DFT results

compound, space group, functional, energy above hull [meV/atom], cohesive energy [eV/atom], density [g/cm³], formation energy with spin-orbit coupling [eV/atom]
NpSrRa2O6, "P21/c, no. 14", DFT-r2SCAN, 0.0, 5.81, 8.14, -3.226